Computed values

When Sr2Pt3AuGa4 [P-4m2] (+2% biaxial strain in the (001) plane) is calculated with LAK, the electronic DOS in a window of about ±0.2 eV centered on the Fermi energy is 0.444 states/eV per atom.